Computed values

Calculations on an O atom (bonded to 4 Zn; 2.95 Å from the defect) at interstitial H (charge +1; as a hydroxyl; nearest metals Zn at 2.3 Å, Zn at 2.4 Å, Zn at 2.4 Å, Zn at 2.5 Å and Zn at 2.9 Å) in non-crystalline In-Zn oxide of metal composition In:Zn = 1:5 with r2SCAN meta-GGA (remark: not checked against measurements; a learned potential made the glass; includes a lasting rearrangement of the glass; without the cell's charged background, about 0.2 eV higher per unit of positive charge; with the core hole its sign may differ) yield an initial-state O 1s binding-energy shift (relative to its element's mean in the defect-free film) of -0.02 eV and an initial-state O 1s binding-energy shift (relative to the same atom without the defect) of -0.04 eV.
With RPBE//r²SCAN+rVV10, we obtain for the reaction O-H* + In(NMe2)3 → O-In(NMe2)2* + HNMe2 (first ligand exchange) on hydroxylated rutile SnO2(110), with 4.7 terminal OH and 4.7 bridging OH per nm² (1.29 nm² cell) (remark: not checked against measurements; sensitive to the slab's thickness) a reaction energy (from the separated reactants to the separated products) of -0.25 eV, a reaction energy (from the separated reactants to the adsorbed products, before desorption) of -0.98 eV and a desorption energy of the gaseous product of 0.73 eV.
With r2SCAN meta-GGA, we obtain for YPb₂ (#63) (r²SCAN geometry, c < a < b setting) a mean Fermi velocity of 8.71 ×10⁵ m/s.
Calculations on the isolated neutral Y–Y diatomic system (state: lowest found, energy reference: free atoms) with scalar-relativistic r²SCAN (remark: not checked against measurements) yield an interaction energy (0.7 Å apart) of 755.5 eV, an interaction energy (0.8 Å apart) of 479.2 eV, an interaction energy (0.9 Å apart) of 311.3 eV, an interaction energy (1 Å apart) of 204.4 eV, an interaction energy (1.1 Å apart) of 135.9 eV and an interaction energy (1.2 Å apart) of 90.42 eV.
With optB88-vdW on rev-vdW-DF2 geometries, we obtain for an ordered monolayer of the carboxylic acid C7H6O2 (R-COOH → RCOO* + H*, R = phenyl, H* on a surface anion) on pristine (0001) face of the α polymorph of Al₂O₃ (remark: this kind of calculation missed its lab check) a packing density with the lowest energy per molecule (out of 2.56, 3.41 and 5.11) of 3.41 molecules/nm².
With HSE06 on r²SCAN+rVV10 geometries, we obtain for monoclinic (P21/c) HfO2 with Sc on 12.5% of the cation sites and Ta on 12.5% of the cation sites (stress-free, one quasi-random Hf24Sc4Ta4O64 cell) (remark: not checked against measurements) a highest filled level relative to the polar Pca21 phase's (aligned at the anions) of 0.03 eV and a lowest empty level relative to the polar Pca21 phase's (aligned at the anions) of -0.21 eV.
With LAK + Landauer transport, we obtain for N interstitial at the asymmetric Σ75 (3 4̄ 0)/(2 1̄1 10) grain boundary in bcc Mo (52.2°) (site 3 of 147, sorted from most to least stable with an ML potential, 0.67 solute atoms nm⁻²) (remark: the same calculation in r2SCAN missed its lab check on pure metals' clean boundaries) a specific resistance added to the clean boundary's of 0.015 fΩ m², a specific resistance of 1.01 fΩ m², a mean electron reflection probability (incident from the (3 -4 0) grain) of 53.9 %, a mean electron reflection probability (incident from the (2 -11 10) grain) of 53.2 % and a Landauer conductance per area of 0.5282 ×10¹⁵ S/m².
With B3LYP-D4/C-PCM, we obtain for the first transition state in the aqueous cleavage of the Si-O bond of Si(OSiH3)F2-OSiH3 (a cluster model of SiO2) by water (helped by ethylenediamine) (3 further explicit waters, etchant at 1 mol/L, associative path; at this point: Si-O forms) a Si-O distance (bond to the leaving group) of 1.611 Å, a magnitude of the imaginary frequency of 117 cm-1, a Si-O distance (forming bond) of 2.390 Å and an angle between the forming bond and the bond to the leaving group of 81 degrees.
With r²SCAN + Landauer transport, we obtain for the C11b MoSi2(110) / 7.1 F atoms per nm² / C11b MoSi2(110) junction (listed from the bottom up, close-packed rows parallel) (remark: this method missed its lab check on sharp joins of pure metals; an idealized interface; sensitive to the cell, as the crystal has few channels; a lower structure may exist) a specific resistance of 13.3 fΩ m², a mean electron reflection probability of 60.0 % and a Landauer conductance per area of 0.04493 ×10¹⁵ S/m².
With LAK on r²SCAN geometries, we obtain for an O atom (neighbours Zn at 1.92 Å (which has 3 O), Zn at 1.94 Å (4 O), Zn at 2.00 Å (4 O), Zn at 2.15 Å (5 O); 3.61 Å from the defect) at an O vacancy (charge +1; the missing O was bonded to 5 Zn; nearest metals Zn at 2.2 Å, Zn at 2.2 Å, Zn at 2.3 Å, Zn at 2.4 Å and Zn at 2.7 Å) in amorphous Ga-Zn oxide (Ga:Zn = 1:5) (remark: a learned potential made the glass; it may ionize in a larger cell; this form is never the stable one in HSE06) a net s spin on the atom (in its PAW sphere) of 0.004 electrons and a net p spin on the atom (in its PAW sphere) of 0.048 electrons.
Calculations on rock-salt HfC (Fm-3m) with r²SCAN + Boltzmann transport with electron-phonon scattering (remark: this method missed its lab check) yield a phonon-limited resistivity at 295 K of 12.9 μΩ cm and an electron mean free path at 295 K, as ρλ over the phonon-limited resistivity of 21.6 nm.
With LAK, we obtain for a stack of amorphous HfO2 between W(110) electrodes with 6.2 more O per nm² (remark: one small model of the interface) a number of Bader electrons gained by the electrode per interface area of -8.21 per nm².
With non-spin-polarized r²SCAN+rVV10//rev-vdW-DF2, we obtain for the reaction Al(CH3CH(CH2)CH3)* → Al* + CH3CH(CH2)CH3* on Al3Ti(110) (remark: the same calculation in rev-vdW-DF2 missed its lab check; these minima needn't be the lowest) a forward barrier from the local minimum just before the transition state of 1.175 eV and a reverse barrier from the local minimum just after the transition state of 0.668 eV.
Calculations on the Ti adatom on Si/Ti-terminated C49 TiSi2(001) (ideal cut) with PBEsol + transition-state theory with r²SCAN vibrations (remark: the same calculation in r2SCAN missed its lab check on pure metals' adatoms; its lowest form is Ti on Si's site plus Si adatom; a lower path may exist; uses lower magnetic states in which it wasn't relaxed; this ideal face wouldn't be stable in equilibrium) yield a log10 of the defect's own diffusion coefficient in cm²/s at 300 °C (across [100]) of -22.1, a log10 of the surface mass-transport diffusivity δD in cm³/s at 100 °C (across [100], stoichiometric crystal) of -62.6, a log10 of the surface mass-transport diffusivity δD in cm³/s at 300 °C (across [100], stoichiometric crystal) of -43.2 and a log10 of the surface mass-transport diffusivity δD in cm³/s at 400 °C (across [100], stoichiometric crystal) of -37.9.
With r²SCAN+rVV10 with HSE06 band edges, we obtain for interstitial Ni in zinc-blende InP (F-43m) (remark: a lower state may be missing; less sure for a partly filled d or f shell) a transition level above valence band (+1/0) of 0.66 eV and a transition level below conduction band (+1/0) of 0.75 eV.
With PBEsol ΔSCF on r²SCAN+rVV10 geometries, we obtain for a surface Hf atom (bonded to 6 O, and to Cl of the adsorbate; 1.5 Å below the adsorbate-free surface's top heavy atom; one of 2 alike) beside intact adsorbed Si2Cl6 on (1̄11)-oriented monoclinic HfO₂ after surface hydroxylation (2.3 × 10¹⁴ terminal and 2.3 × 10¹⁴ bridging OH groups/cm²) (surface coverage 0.76 nm⁻²) (remark: its lab check passed, but had no case like this; partly dissociated, with a bond stretched by over 18%; its calibration, in a metal, may not carry over; at best metastable, as a reacted form is lower; less sure for a transition metal in a compound) a core-level Hf 4f7/2 binding energy (from the vacuum level of the adsorbate-free surface, calibrated to one measured line) of 21.17 eV.